DFT results

ScVO₃ [R3̄, rhombohedral] by r2SCAN+U shifted to the HSE06 gap -> n(E ⊥ c) at 589 nm 2.28, index of refraction for c-polarized light (589 nm) 2.13